Computed values

When ScAgIn [Amm2] is calculated with optB86b-vdW, the electronic DOS in a window of about ±0.4 eV centered on the Fermi energy is 0.729 states/eV per atom.